DFT results

[PBEsol] Pd₄Ag₅ in C2/m, monoclinic, In substitutional on Pd (In_Pd) (next to 8 Ag and 4 Pd), 1 of 16 replaced: substitutional energy = -1.11 eV
[BLYP] YZr₂Zn₉ in C2/m, monoclinic, Hf substitutional on Zr (Hf_Zr), 1 of 6 replaced (remark: doubtful: it includes the strain energy of another functional's geometry): substitutional energy = 0.25 eV
[optB88-vdW] RbCuC₂ in P4₂/mmc, tetragonal, Ba substitutional on Rb (Ba_Rb), 1 of 8 replaced (remark: doubtful: it includes the strain energy of another functional's geometry): substitutional energy = -0.62 eV
[PBEsol] LaAuZn₂Si in C2, monoclinic, Ge substitutional on Si (Ge_Si), 1 of 5 replaced: substitutional energy = 0.01 eV
[AM05] ordered In₀.₂₅Ga₀.₂₅Al₀.₅N in I4̄2m, tetragonal, Sn substitutional on Al (Sn_Al), 1 of 8 replaced (remark: doubtful: it includes the strain energy of another functional's geometry): substitutional energy = 4.06 eV
[rVV10] TiMo3Se2Te6 in P3m1, S substituting for Te (site 1 of 6), 1 in 18: substitutional energy = -1.06 eV
[PET-OMat-S (machine-learned potential)] TiRhCoIn in I-4m2, Mn substituting for Co, 1 in 8: substitutional energy = 0.30 eV
[optB88-vdW] ordered W₀.₇₅Mo₀.₂₅S₀.₅Te₁.₅ in Pmm2, orthorhombic, Sc substitutional on W (Sc_W) (site 3 of 3), 1 of 6 replaced (remark: doubtful: it includes the strain energy of another functional's geometry): substitutional energy = -1.49 eV
[r2SCAN] CoAu₃Al₆ in P3m1, trigonal, Cu substitutional on Au (Cu_Au) (next to 7 Al), 1 of 12 replaced: substitutional energy = 0.42 eV
[PBEsol] Hf₅TiN₆ in R32, rhombohedral, Na substitutional on Hf (Na_Hf) (site 1 of 2), 1 of 20 replaced: substitutional energy = 3.10 eV
[LDA] Ba₅Ga₅Sn in P6̄m2, hexagonal, Sr substitutional on Ba (Sr_Ba) (14-fold site), 1 of 15 replaced (remark: doubtful: it includes the strain energy of another functional's geometry): substitutional energy = 0.08 eV
[r2SCAN-L] Hf₂Ti₂BiSb in I4mm, tetragonal, Ga substitutional on Sb (Ga_Sb), 1 of 5 replaced (remark: doubtful: it includes the strain energy of another functional's geometry): substitutional energy = -0.02 eV
[PBEsol] Pt₂Te₃ in C2/m, monoclinic, Zn substitutional on Pt (Zn_Pt) (next to 6 Te), 1 of 12 replaced: substitutional energy = 1.08 eV
[HSE06] Ta3B2 in P4/mbm, Ag substituting for Ta (6-fold site), 1 in 24: substitutional energy = 5.00 eV
[r2SCAN+D3(BJ)-ATM] ordered Cd₀.₅Hg₀.₅Te in P3m1, trigonal, Sb substitutional on Hg (Sb_Hg), 1 of 9 replaced (remark: doubtful): substitutional energy = 1.71 eV
[r2SCAN+rVV10] Na₃AuO₂ in P4₂/mnm, tetragonal, Cd substitutional on Au (Cd_Au), 1 of 8 replaced (remark: doubtful: it includes the strain energy of another functional's geometry): substitutional energy = 0.84 eV
[MACE-MPA-0 (machine-learned potential)] ZrAg₂ in I4/mmm, tetragonal, Ta substitutional on Zr (Ta_Zr), 1 of 9 replaced: substitutional energy = 1.75 eV
[r2SCAN] SrBeSbH in P3m1, trigonal, Sn substitutional on Sb (Sn_Sb), 1 of 9 replaced: substitutional energy = 1.75 eV
[N12] Sr₂CrNbO₆ in C2/m, monoclinic, N substitutional on O (N_O) (5-fold site), 1 of 18 replaced (remark: not the ground state; doubtful: it includes the strain energy of another functional's geometry): substitutional energy = 4.16 eV
[GAM] Nb2W2Ge3Si5 in Pmm2, Sb substituting for Ge (site 2 of 3), 1 in 6: substitutional energy = 1.24 eV
[MACE-MPA-0 (machine-learned potential)] Pt₄Cu₃Al in C2/m, monoclinic, Co substitutional on Pt (Co_Pt), 1 of 16 replaced: substitutional energy = 1.05 eV
[r2SCAN+D3(BJ)] Pd₃Ag in Cmmm, orthorhombic, Zn substitutional on Pd (Zn_Pd) (next to 4 Ag and 8 Pd), 1 of 27 replaced: substitutional energy = -1.22 eV
[LDA] tribarium silicate in I4/mcm, tetragonal, Na substitutional on Si (Na_Si), 1 of 4 replaced (remark: doubtful: it includes the strain energy of another functional's geometry): substitutional energy = 11.37 eV
[LDA] ZrTi₂InB in P2/m, monoclinic, Nb substitutional on Zr (Nb_Zr), 1 of 6 replaced (remark: doubtful: it includes the strain energy of another functional's geometry): substitutional energy = 0.52 eV
[r2SCAN+D3(BJ)-ATM] Ba2CaF6 in Immm, Sr substituting for Ba, 1 in 8: substitutional energy = -0.19 eV
[SevenNet-0 (machine-learned potential)] antiperovskite tetracobalt nitride, Ir substitutional on Co (Ir_Co) (12-fold site), 1 of 32 replaced: substitutional energy = -0.07 eV
[PBEsol] Y2CoZn in Fm-3m, Cu substituting for Co, 1 in 8: substitutional energy = -0.40 eV
[r2SCAN+D3(BJ)] Hf5S3Se5Te2 in P3m1, I substituting for Se (site 2 of 5), 1 in 15: substitutional energy = 0.68 eV
[PET-OMAD-S (machine-learned potential)] phi-AgIn2 in I4/mcm, Be substituting for In, 1 in 16: substitutional energy = 1.34 eV
[r2SCAN] La₄NS₃Cl₃ in P6₃mc, hexagonal, Ge substitutional on N (Ge_N), 1 of 4 replaced: substitutional energy = 6.40 eV
[PBEsol] Mg₃Ru₂Ga₃ in P6̄2m, hexagonal, Co substitutional on Ru (Co_Ru), 1 of 6 replaced: substitutional energy = 0.35 eV
[BEEF-vdW] AuBiOSe in P2₁, monoclinic, N substitutional on O (N_O) (site 1 of 2), 1 of 8 replaced (remark: doubtful: it includes the strain energy of another functional's geometry): substitutional energy = 3.72 eV